DFT results

At the PET-OMAD-S (machine-learned potential) level, monoclinic AlAu6Y (010) in C2/m, #12 (film thickness 10.8 Å) shows a surface energy of 1.15 J/m².

According to GGA-PBEsol, bismuth-site lead in cubic AuBiPdPt in F-43m, #216 (1 in every 8 substituted) has a substitution energy of 0.09 eV.

At the PBEsol+DMFT level, a (0001) thin film of Ba2F6Ni (~9 Å thick, indexed on the ordered crystal's axes, outermost Ba replaced by Sr) shows a largest local d moment surviving at long times in the paramagnet of 1.924 Bohr magnetons and a largest instantaneous d-shell magnetic moment of 1.943 Bohr magnetons.

At the r²SCAN level, trigonal Au2CuNi3Sn6 in P-3m1, #164 shows an average volume per atom of 18.9 A^3/atom.

According to GGA-PBEsol, the (100) surface of PdIn2 in Fddd (8.2 Å film) has a surface energy of 0.88 J/m².

At the GGA-PBEsol level, titanium-site molybdenum (site 1 of 2) in D024 Pt3Ti (1 in every 8 substituted) shows a substitution energy of 2.67 eV.

According to GGA-PBEsol, tetragonal ordered Mg0.8Zn0.2In (101) in P4/mmm, #123 (film thickness 9.4 Å) has a surface energy of 0.66 J/m².

According to r²SCAN, a neutral N vacancy (site 3 of 5) in TaWMo3N5 in P3m1 (40-atom cell) has a N(E) within ~0.4 eV of EF of 0.467 states/eV per atom.

At the LAK level, hexagonal Al3Ir2PdZr3 in P-62m, #189 shows a N(E) within ~0.4 eV of EF of 0.400 states/eV per atom.

At the GGA-PBEsol level, tetragonal B6Ca2N11PSr8 in P4mm, #99 shows a N(E) within ~0.4 eV of EF of 0.286 states/eV per atom.

According to GGA-PBEsol, the (100) surface of WRhNi6 in I4/mmm (5.5 Å film) has an average distance from each atom to its closest neighbor of 2.416 angstrom, a film thickness measured between the outermost atomic centers of 3.693 angstrom and a shortest interatomic contact of 2.367 angstrom.

At the r²SCAN+SOC level, titanium-site tantalum in orthorhombic CaO4Ti2 in Cmcm, #63 (1 in every 12 substituted) shows a N(E) within ~0.4 eV of EF of 0.416 states/eV per atom.

According to MS-B86bl, the (10-10) surface of Ti2Ru3Ga in P-3m1 (11.1 Å film) has a work function of 3.97 eV.

At the GGA-PBEsol level, indium-site lead in orthorhombic CuHfInSe3 in Cmcm, #63 (1 in every 6 substituted) (remark: doubtful: the moment doesn't fit the electron count, so bands are partly filled on this k-mesh) shows a total spin moment per cell of 0.636 Bohr magnetons and a largest atomic spin magnetic moment of 0.053 Bohr magnetons.

At the r²SCAN level, tetragonal Ru2Ti3 (110) in P4/mmm, #123 (film thickness 6.5 Å) shows a N(E) within ~0.2 eV of EF of 0.842 states/eV per atom.

According to SOGGA, a neutral Cu vacancy (next to 1 Cu and 11 Pd) in Pd13Cu3 in Amm2 (32-atom cell) has a N(E) within ~0.4 eV of EF of 1.512 states/eV per atom.

At the r²SCAN+rVV10 level, a neutral Si vacancy (site 2 of 3) in Fe4AlSi3 in P4/mmm (32-atom cell, from the pure elements) (remark: doubtful: it includes the strain energy of another functional's geometry) shows an energy of formation of 4.40 eV.

According to GGA-PBEsol, palladium-site iron in tetragonal H4Na2Pd in I4/mmm, #139 (1 in every 4 substituted) (remark: doubtful: the run may have ended in a false, metastable or unconverged electronic or spin state) has a substitution energy of 2.63 eV.

According to optB86b-vdW, the (001) surface of SiGe in P4122 (6.9 Å film, hydrogen-capped) has a valence band maximum below the vacuum level of 5.49 eV.

According to GGA-PBEsol, the (10-10) surface of HfNiAl in P-62m (5.9 Å film) has a surface energy of 2.46 J/m².

At the HSE level, the neutral bromine self-interstitial in tetragonal ordered Cs0.75Rb0.25Br in I4/mmm, #139 (relative to the pure elements, supercell of 32 atoms) (remark: doubtful: it includes the strain energy of another functional's geometry) shows an energy of formation of 1.01 eV.

At the HISS+SOC level, the (110) surface of BaSrMgAs2 in Cmc21 (13.1 Å film) shows a calculated band-gap energy of 1.50 eV.

At the HISS level, monoclinic FeGa8Ir4Mn in C2/m, #12 shows a magnetization M of 0.44 μ_B/atom.

According to r²SCAN+SOC, tetragonal HfMoZnZr in P4mm, #99 (remark: doubtful: it includes the strain energy of another functional's geometry) has a formation energy per atom of -0.19 eV/atom.